Computed values

1. barium strontium iron oxide Ba₂SrFeO₆ (Fm-3m, no. 225): r2SCAN+U first-neighbor distance r(Fe–O) 1.84 Å, first-neighbor distance r(Sr–O) 2.37 Å, first-neighbor distance r(Ba–O) 2.99 Å
2. intermetallic Y₃Au₄Zn₂ (Amm2, no. 38): DFT (r2SCAN) first-neighbor distance r(Au–Zn) 2.66 Å, closest Au–Au contact distance 2.93 Å, first-neighbor distance r(Y–Au) 2.95 Å
3. intermetallic Sc₃CoIr₂Sn₃ (P-62m, no. 189): DFT (r2SCAN) first-neighbor distance r(Co–Sn) 2.62 Å, first-neighbor distance r(Ir–Sn) 2.79 Å, first-neighbor distance r(Sc–Ir) 2.84 Å
4. MnIr2Ga8 (C2/m): DFT (r2SCAN) first-neighbor distance r(Mn–Ga) 2.34 Å, first-neighbor distance r(Ir–Ga) 2.45 Å
5. hafnium zirconium palladium arsenide HfZr₂Pd₄As₄ (Pm, no. 6): DFT (r2SCAN) first-neighbor distance r(Pd–As) 2.48 Å, first-neighbor distance r(Zr–As) 2.65 Å, first-neighbor distance r(Hf–As) 2.77 Å
6. scandium palladium germanide Sc₂PdGe₃ (Cm, no. 8): DFT (r2SCAN) first-neighbor distance r(Pd–Ge) 2.46 Å, first-neighbor distance r(Sc–Ge) 2.81 Å
7. potassium thallium zinc fluoride KTl₂Zn₂F₇ (I4/mmm, no. 139): DFT (r2SCAN) first-neighbor distance r(Zn–F) 1.99 Å, first-neighbor distance r(K–F) 2.85 Å, first-neighbor distance r(Tl–F) 2.88 Å
8. protactinium manganese hydride PaMnH₅ (Immm, no. 71): DFT (r2SCAN) first-neighbor distance r(Mn–H) 1.61 Å, first-neighbor distance r(Pa–H) 2.24 Å
9. strontium neptunium vanadium oxide SrNpVO₆ (P312, no. 149): r2SCAN+U first-neighbor distance r(V–O) 1.94 Å, first-neighbor distance r(Np–O) 2.06 Å, first-neighbor distance r(Sr–O) 2.54 Å
10. Mg2ZnGa (P4/mmm): DFT (r2SCAN) first-neighbor distance r(Mg–Ga) 2.91 Å, first-neighbor distance r(Mg–Zn) 2.91 Å
11. thallium cobalt plutonium chloride TlCoPuCl₆ (Cc, no. 9): r2SCAN+U first-neighbor distance r(Co–Cl) 2.47 Å, first-neighbor distance r(Pu–Cl) 2.72 Å, first-neighbor distance r(Tl–Cl) 3.20 Å
12. strontium copper gold germanide SrCuAuGe₂ (I-4m2, no. 119): DFT (r2SCAN) closest Ge–Ge contact distance 2.53 Å, first-neighbor distance r(Au–Ge) 2.57 Å, first-neighbor distance r(Cu–Ge) 2.57 Å, first-neighbor distance r(Sr–Ge) 3.34 Å
13. potassium sodium iridium fluoride K₂NaIrF₆ (I4/m, no. 87): DFT (r2SCAN) first-neighbor distance r(Ir–F) 2.01 Å, first-neighbor distance r(Na–F) 2.20 Å, first-neighbor distance r(K–F) 2.75 Å
14. gratonite As₄Pb₉S₁₅: r2SCAN+rVV10 first-neighbor distance r(As–S) 2.25 Å, first-neighbor distance r(Pb–S) 2.79 Å
15. intermetallic MgCuAgZn (F-43m, no. 216): DFT (r2SCAN) first-neighbor distance r(Cu–Zn) 2.70 Å, first-neighbor distance r(Mg–Ag) 2.70 Å, first-neighbor distance r(Mg–Cu) 2.70 Å
16. intermetallic Pd₃Au₄In (Immm, no. 71): DFT (r2SCAN) first-neighbor distance r(Pd–In) 2.81 Å, closest Au–Au contact distance 2.83 Å, first-neighbor distance r(Pd–Au) 2.83 Å
17. lanthanum palladium gold silicide La₂Pd₃AuSi₄ (P-4m2, no. 115): DFT (r2SCAN) first-neighbor distance r(Pd–Si) 2.46 Å, first-neighbor distance r(Au–Si) 2.55 Å, first-neighbor distance r(La–Si) 3.27 Å
18. BaRh2Si (Pmmn): DFT (r2SCAN) first-neighbor distance r(Rh–Si) 2.43 Å, first-neighbor distance r(Ba–Rh) 3.11 Å
19. MgMnF4 (C2/c): r2SCAN+U first-neighbor distance r(Mg–F) 1.95 Å, first-neighbor distance r(Mn–F) 2.12 Å
20. C15H18N2O2S (P-1): r2SCAN+rVV10 first-neighbor distance r(H–N) 1.02 Å, first-neighbor distance r(C–H) 1.08 Å, first-neighbor distance r(C–O) 1.23 Å, first-neighbor distance r(C–N) 1.33 Å, closest C–C contact distance 1.36 Å, first-neighbor distance r(C–S) 1.68 Å
21. GePaSe (I4/mmm, no. 139): DFT (r2SCAN) closest Ge–Ge contact distance 2.82 Å, first-neighbor distance r(Pa–Se) 2.96 Å
22. HfZrZn3 (Cmcm): DFT (r2SCAN) closest Zn–Zn contact distance 2.43 Å, first-neighbor distance r(Hf–Zn) 2.86 Å, first-neighbor distance r(Zr–Zn) 2.92 Å
23. cobalt aluminum germanide Co₄AlGe (Pmc2₁, no. 26): DFT (r2SCAN) first-neighbor distance r(Co–Ge) 2.31 Å, first-neighbor distance r(Co–Al) 2.38 Å, closest Co–Co contact distance 2.45 Å
24. iron aluminum oxide FeAlO₄ (I4₁md, no. 109): r2SCAN+U first-neighbor distance r(Fe–O) 1.80 Å, first-neighbor distance r(Al–O) 1.86 Å
25. manganese iron zinc nitride Mn₆FeZnN₂ (P4/mmm, no. 123): DFT (r2SCAN) first-neighbor distance r(Fe–N) 1.92 Å, first-neighbor distance r(Mn–N) 1.96 Å, closest Mn–Mn contact distance 2.73 Å, first-neighbor distance r(Mn–Zn) 2.80 Å
26. Sc6C2Sb3 (I4/mmm): DFT (r2SCAN) first-neighbor distance r(Sc–C) 2.10 Å, first-neighbor distance r(Sc–Sb) 2.99 Å
27. Pu2NI3 (C2/m): r2SCAN+rVV10 first-neighbor distance r(Pu–N) 2.28 Å, first-neighbor distance r(Pu–I) 3.14 Å
28. intermetallic W₂Mo₁₃ (P-1, no. 2): DFT (r2SCAN) closest Mo–Mo contact distance 2.72 Å, first-neighbor distance r(W–Mo) 2.73 Å
29. AsO₁₂Pu₃Rb₂ (P1, no. 1): DFT (r2SCAN) first-neighbor distance r(As–O) 1.80 Å, first-neighbor distance r(Pu–O) 1.88 Å, first-neighbor distance r(Rb–O) 3.03 Å
30. lanthanum magnesium titanium oxide La₂MgTiO₆ (C2/m, no. 12): DFT (r2SCAN) first-neighbor distance r(Ti–O) 1.95 Å, first-neighbor distance r(Mg–O) 2.05 Å, first-neighbor distance r(La–O) 2.37 Å
31. H₂MnS₂ (C2/m, no. 12): r2SCAN+rVV10 closest H–H contact distance 0.75 Å, first-neighbor distance r(Mn–S) 2.33 Å
32. La2NiSi (R3m): DFT (r2SCAN) first-neighbor distance r(Ni–Si) 2.40 Å, first-neighbor distance r(La–Ni) 3.00 Å, first-neighbor distance r(La–Si) 3.01 Å